Computed values

A neutral gallium vacancy defect (v$_\text{Ga}$) (5-fold site) in Y$_2$AuCu$_4$Ga$_3$ (space group P-4m2, tetragonal) (30-atom supercell) was studied in WC, where its density of states within about 0.4 eV of the Fermi level equals 0.539 states/eV per atom.

Within MS-PBEl, a tin-for-aluminum substitution (Sn$_\text{Al}$) in In$_3$AlAsSb$_3$ (space group P3m1, trigonal) (1 in every 4 substituted) is found to have a density of states within about 0.4 eV of the Fermi level of 0.093 states/eV per atom.

Hf3Ti2Se9Te (space group P3m1) was studied in mBEEF, where its density of states within about 0.4 eV of the Fermi level equals 0.217 states/eV per atom.

Neutral interstitial scandium (Sc$_\text{i}$) in Sc$_3$Si$_5$ (space group P31m, trigonal) (24-atom supercell) was studied in AM05 (remark: doubtful: the average over energy may be far from the value at the Fermi level itself, and can even change the other way), where its density of states within about 0.4 eV of the Fermi level equals 0.438 states/eV per atom.

PdSn$_6$Bi$_2$ (space group P31m, trigonal) was studied in r²SCAN, where its density of states within about 0.4 eV of the Fermi level equals 0.425 states/eV per atom.

A neutral silicon vacancy defect (v$_\text{Si}$) (next to 2 C) in GeSiC (space group Cm, monoclinic) (36-atom supercell) was studied in BEEF-vdW, where its density of states within about 0.4 eV of the Fermi level equals 0.185 states/eV per atom.

ZrNi$_6$Ge$_6$ (space group P-31m, trigonal) was studied in GGA-PBEsol, where its density of states within about 0.4 eV of the Fermi level equals 0.625 states/eV per atom.

Within DFT-LDA, SrCaSiGeN$_2$ (space group Pm, monoclinic) is found to have a density of states within about 0.4 eV of the Fermi level of 0.190 states/eV per atom.

Within r²SCAN, a neutral Ni-on-Hf antisite (14-fold site) in Hf6NiTe2 (space group P31m) (27-atom cell) is found to have a density of states within about 0.4 eV of the Fermi level of 0.573 states/eV per atom.

A lead-for-magnesium substitution (Pb$_\text{Mg}$) in MgRu$_2$Al$_3$ (space group P4/mmm, tetragonal) (1 in every 9 substituted) was studied in optB88-vdW, where its density of states within about 0.4 eV of the Fermi level equals 0.266 states/eV per atom.

A neutral carbon vacancy defect (Va$_\text{C}$) (site 1 of 3) in monoclinic V$_6$C$_5$ (space group C2/m, monoclinic) (33-atom supercell) was studied in GGA-PBEsol, where its density of states within about 0.4 eV of the Fermi level equals 0.500 states/eV per atom.

A neutral Mn vacancy in HfMnInS3 (space group Cmcm) (36-atom cell) was studied in GGA-PBEsol (remark: not the ground state), where its density of states within about 0.4 eV of the Fermi level equals 0.372 states/eV per atom, its spin polarisation near the Fermi level equals -40.12 %, its net spin moment of the cell equals 18.23 μB and its largest spin moment on one atom equals 3.276 μB.

Within r²SCAN, Cl substituting for Se in Y2PdSe (space group R-3m) (1 in 7) is found to have a density of states within about 0.4 eV of the Fermi level of 0.594 states/eV per atom.

ordered CoAl$_{0.5}$Ga$_{0.5}$ (space group Fm-3m, cubic) was studied in r²SCAN, where its density of states within about 0.4 eV of the Fermi level equals 0.502 states/eV per atom.

TiTaCr$_4$ (space group F-43m, cubic) was studied in BEEF-vdW, where its density of states within about 0.4 eV of the Fermi level equals 0.819 states/eV per atom.

NbIn (space group I4/mmm, tetragonal) was studied in GGA-PBEsol, where its density of states within about 0.4 eV of the Fermi level equals 0.627 states/eV per atom.

TaRuRhNi (space group Pmmm) was studied in r²SCAN, where its density of states within about 0.4 eV of the Fermi level equals 0.773 states/eV per atom.

Within mBEEF, Re1 S9 Te1 W4 (space group Cm) is found to have a density of states within about 0.4 eV of the Fermi level of 0.280 states/eV per atom, a spin polarisation near the Fermi level of 14.52 % and a largest spin moment on one atom of 0.622 μB.

A zinc-for-indium substitution (Zn$_\text{In}$) in Ca$_2$Au$_3$InGa$_4$ (space group P-4m2, tetragonal) (1 in every 4 substituted) was studied in r²SCAN, where its density of states within about 0.4 eV of the Fermi level equals 0.374 states/eV per atom.

Within r2SCAN+rVV10, an antimony-for-molybdenum substitution (Sb$_\text{Mo}$) in MoP$_2$ (space group Cmc2$_1$, orthorhombic) (1 in every 12 substituted) is found to have a density of states within about 0.4 eV of the Fermi level of 0.240 states/eV per atom.

Within GGA-PBEsol, neutral interstitial indium (In$_\text{i}$) in In$_3$Ga$_3$AsSb$_5$ (space group Cm, monoclinic) (36-atom supercell) is found to have a density of states within about 0.4 eV of the Fermi level of 0.136 states/eV per atom.

Within rev-vdW-DF2, HfW3N2 (space group P4mm) is found to have a density of states within about 0.4 eV of the Fermi level of 0.316 states/eV per atom.

Within GGA-PBEsol, Co$_3$Cu (space group P-6m2, hexagonal) is found to have a density of states within about 0.4 eV of the Fermi level of 0.971 states/eV per atom, a spin polarisation near the Fermi level of -51.00 % and a largest spin moment on one atom of 1.524 μB.

Within HSE, Ti substituting for Al in WAl12 (space group Im-3) (2.08% Ti) is found to have a density of states within about 0.4 eV of the Fermi level of 0.282 states/eV per atom.